1. Pd5GaSi in P4/mmm, #123: DFT (r2SCAN) palladium 4d density of states at the Fermi energy per eV per palladium atom 0.18, gallium 4s density of states at the Fermi energy per eV per gallium atom 0.14, gallium 4p density of states at the Fermi energy per eV per gallium atom 0.20, silicon 3p density of states at the Fermi energy per eV per silicon atom 0.40
2. Ca2YOsO6 in P21/c: DFT (r2SCAN) valence-band separation Ev1 − Ev2 within the VBM spin channel 0.11 eV